Calculated properties

## wurtzite GaN, Cr substituting for Ga, charge -1, spin 2, about C3v symmetry, nucleus: Ga with 4 N at 1.91 to 1.96 Å, 3.19 Å from the atom with the most spin, mean of 3 alike
r2SCAN on HSE06 geometries results
⁶⁹Ga quadrupole coupling constant: -8.27 MHz
spin density integrated over the atom's Voronoi cell: 0.005 electrons